{"compound": "Na₂YbCdSb₂", "space_group": "Pmc2₁, orthorhombic", "system": "n-type conduction", "method": "HSE06 + SOC", "thermoelectric power at 600 K and a carrier density of 1e+18 cm⁻³ [μV K⁻¹]": -550, "thermoelectric power at 600 K and a carrier density of 1e+19 cm⁻³ [μV K⁻¹]": -360, "thermoelectric power at 600 K and a carrier density of 1e+20 cm⁻³ [μV K⁻¹]": -180, "thermoelectric power at 600 K and a carrier density of 1e+21 cm⁻³ [μV K⁻¹]": -74}
{"compound": "RhAsS", "space_group": "Pca21", "system": "holes", "method": "HSE06 + SOC", "thermoelectric power at 600 K and a carrier density of 1e+18 cm⁻³ [μV K⁻¹]": 682, "thermoelectric power at 600 K and a carrier density of 1e+19 cm⁻³ [μV K⁻¹]": 484, "thermoelectric power at 600 K and a carrier density of 1e+20 cm⁻³ [μV K⁻¹]": 289, "thermoelectric power at 600 K and a carrier density of 1e+21 cm⁻³ [μV K⁻¹]": 119}